First-principles data

Crystal, Case, Method, Rh–H Mayer BO (additional inter-reactant bond), Carbon–zinc interatomic distance for the additional bond joining the reactants [Å], C–Zn Mayer BO (additional inter-reactant bond), Hydrogen–zinc interatomic distance for the additional bond joining the reactants [Å], H–Zn Mayer BO (additional inter-reactant bond), Σq_Hirshfeld (atoms of reactant 1) [e]
the transition state of the gas-phase ligand exchange Rh(C2H5)2Cl + Zn(C2H5)2 → Rh(C2H5)3 + Zn(C2H5)Cl, singlet path, ωB97X-D3(BJ), 0.17, 2.30, 0.33, 2.02, 0.12, -0.26